Simulation summary

We ran LAK on the (10-10) surface of wurtzite GaN in P63mc (11.2 Å film) (remark: doubtful: it includes the strain energy of another functional's geometry) and found that its surface energy σ is 1.79 J m-2.
When the (110) surface plane of Heusler MnNi2Al (4.0-Å-thick slab) is calculated with DFT (PBEsol), the surface energy σ is 2.04 J m-2.
When the (001) surface plane of GaAl2As3 in Immm (5.6-Å-thick slab) is calculated with DFT (PBEsol), the surface energy σ is 1.07 J m-2.
When the (100) surface of D023 ZrAl3 in I4/mmm (8.0 Å film) is calculated with SevenNet-0 (machine-learned potential), the surface energy σ is 1.51 J m-2.
We ran DFT (r2SCAN) on the (010) surface of CoAuSe4 in P21/c (12.0 Å film) (remark: doubtful: it includes the strain energy of another functional's geometry) and found that its surface energy σ is 0.25 J m-2.
When the (110) surface of LiAg2Cd in P4/mmm (6.8 Å film) is calculated with DFT (PBEsol), the surface energy σ is 0.82 J m-2.
We ran DFT (PBEsol) on the (10-10) surface plane of GaAl in R-3m (6.7-Å-thick slab) and found that its surface energy σ is 0.76 J m-2.
We ran DFT (PBE) on the (100) surface of NiCu2 in Immm (3.7 Å film) (remark: doubtful: it includes the strain energy of another functional's geometry) and found that its surface energy σ is 1.83 J m-2.
We ran DFT (r2SCAN) on the (010) surface of Y2Hf2O7 in C2/m (14.1 Å film) and found that its surface energy σ is 1.39 J m-2.
We ran PBE+D3(BJ) on the (100) surface plane of Ga3AsSb2 in I-4m2 (6.3-Å-thick slab) (remark: doubtful: it includes the strain energy of another functional's geometry) and found that its surface energy σ is 0.73 J m-2.
We ran MACE-MPA-0 (machine-learned potential) on the (010) surface plane of W3Ag2 in Fmmm (6.7-Å-thick slab) and found that its surface energy σ is 1.91 J m-2.
When the (001) surface plane of orthorhombic platinum monosilicide (11.8-Å-thick slab) is calculated with DFT (r2SCAN) (remark: doubtful: it includes the strain energy of another functional's geometry), the surface energy σ is 1.58 J m-2.
We ran DFT (PBEsol) on the (111) surface plane of Mn3Ge in Pm-3m (10.4-Å-thick slab) and found that its surface energy σ is 2.11 J m-2.
When the (110) surface of MgO in Fm-3m (8.9 Å film) is calculated with PET-OMat-S (machine-learned potential), the surface energy σ is 2.17 J m-2. As measured, MgO (Fm-3m) has a mean surface energy of 1.2 J/m² (298 K).
When the (001) surface plane of NaIn in Fd-3m (7.4-Å-thick slab) is calculated with DFT (PBE), the surface energy σ is 0.43 J m-2.
We ran DFT (PBE) on the (11-20) surface plane of beta-disodium disulfide (6.7-Å-thick slab) (remark: doubtful: it includes the strain energy of another functional's geometry) and found that its surface energy σ is 0.44 J m-2.
We ran PET-OMat-S (machine-learned potential) on the (100) surface of MnAs in Pnma (10.8 Å film) and found that its surface energy σ is 1.60 J m-2.
We ran rigid-ion Morse (force field) on the (010) surface plane of TiGeO4 in Cmmm (16.1-Å-thick slab) and found that its surface energy σ is 1.74 J m-2.
When the (110) surface plane of half-Heusler MnNiAs (8.0-Å-thick slab) is calculated with DFT (r2SCAN) (remark: doubtful: it includes the strain energy of another functional's geometry), the surface energy σ is 1.41 J m-2.
When the (100) surface plane of CuMnAs in P4/nmm (5.3-Å-thick slab) is calculated with MACE-MPA-0 (machine-learned potential) (remark: not the ground state), the surface energy σ is 0.84 J m-2.
We ran DFT (LDA) on the (100) surface plane of YAl4N5 in C2/m (8.7-Å-thick slab) (remark: doubtful: it includes the strain energy of another functional's geometry) and found that its surface energy σ is 2.70 J m-2.
We ran MACE-MPA-0 (machine-learned potential) on the (110) surface of beta-Cu2P2O7 in C2/m (15.6 Å film) and found that its surface energy σ is 0.31 J m-2.
When the (110) surface of zinc-blende GaBi in F-43m (6.8 Å film) is calculated with PET-MAD-S 1.6 (machine-learned potential), the surface energy σ is 0.41 J m-2.
We ran DFT (r2SCAN) on the (11-20) surface plane of HfNbN2 in P-3m1 (4.5-Å-thick slab) (remark: doubtful: it includes the strain energy of another functional's geometry) and found that its surface energy σ is 2.65 J m-2.